With r²SCAN molecular dynamics, we obtain for one impact of a neutral 50 eV Ar atom on adsorbate-free MgO(100) (incident along the normal, aimed at a point 0.1 Å from the highest Mg atom, on a line that passes 0.10 Å from Mg at the top and 0.09 Å from O 2.1 Å below the top, slab at 0 K) (remark: not checked against measurements; one trajectory, not a mean) a no. of slab bonds still broken at the end of 0.00.
With PBEsol molecular dynamics, we obtain for one impact of a neutral 25 eV Xe atom on bare silicon (100) with p(2×2) dimer buckling (incident perpendicular to a 0 K slab, targeted 0.1 Å from the uppermost Si atom, undeflected path passing 0.10 Å from a top Si atom and 1.82 Å from one 1.4 Å below the top) (remark: not checked against measurements; one trajectory, not a mean) a number of lost slab bonds between the atoms that remain, after relaxing of 12 and a post-relaxation number of new bonds between the remaining slab atoms of 19.
Calculations on one impact of a neutral 5 eV Cl atom on free h-BN monolayer in vacuum (incident along the normal, aimed at a point 0.1 Å from the highest B atom, on a line that passes 0.10 Å from B at the top and 1.38 Å from N at the top, slab at 0 K) with r²SCAN molecular dynamics (remark: not checked against measurements; an atom too slow to escape was removed all the same; one trajectory, not a mean) yield a no. of slab bonds still broken at the end of 0.00.
With RPBE molecular dynamics, we obtain for one impact of a neutral 15 eV Ar atom on rearranged form of amorphous SiO2 with F (incident along the normal, aimed at a point 0.1 Å from the highest atom, which is F, on a line that passes 0.10 Å from F 0.8 Å above the top and 1.02 Å from Si 0.4 Å below the top, slab at 0 K) (remark: not checked against measurements; one trajectory, not a mean; a learned potential made the glass) a number of lost slab bonds between the atoms that remain, after relaxing of 1 and a post-relaxation number of new bonds between the remaining slab atoms of 2.
With r²SCAN molecular dynamics, we obtain for one impact of a neutral 25 eV Kr atom on adsorbate-free TiN(100) (normal incidence, impact parameter 1.08 Å to a topmost N and 1.12 Å to Ti at 0.2 Å below the top, T = 0 K) (remark: not checked against measurements; one trajectory, not a mean) a no. of slab bonds still broken at the end of 0.00.
Calculations on one impact of a neutral 25 eV O atom on reconstructed β-Si3N4(0001) surface, free of adsorbates (θ = 0°, aim point 0.1 Å from the topmost Si, impact parameter 0.10 Å to an Si 0.6 Å below the top and 1.66 Å to an N at the top, T = 0 K) with r²SCAN molecular dynamics (remark: not checked against measurements; one trajectory, not a mean) yield a number of lost slab bonds between the atoms that remain, after relaxing of 3 and a post-relaxation number of new bonds between the remaining slab atoms of 4.